DFT results

[ωB97M-V/SMD//B3LYP-D4] second transition state for Ta–O bond cleavage by aqueous F⁻ in the Ta₂O₅ cluster model TaO(OH)₂-OTaO(OH)₂, 2 further explicit waters, etchant at 1 mol/L, a path on which the metal first binds the new group; at this point: Ta-O breaks: Ta–O(leaving group) Wiberg bond index = 0.06, q_IAO(central Ta) = 1.97 e, intrinsic atomic orbital (IAO) charge of the departing oxygen = -0.81 e
[ωB97M-V/SMD//B3LYP-D4] the third transition state in the aqueous cleavage of the Ta-O bond of TaO(OH)2-OTaO(OH)2 (a cluster model of Ta2O5) by HO2⁻ (keeping its O-O bond), 3 further explicit waters, etchant at 1 mol/L, a path on which the metal first binds the new group; at this point: H transfer: Ta–O(leaving group) Wiberg bond index = 0.65, q_IAO(central Ta) = 1.93 e, intrinsic atomic orbital (IAO) charge of the departing oxygen = -0.82 e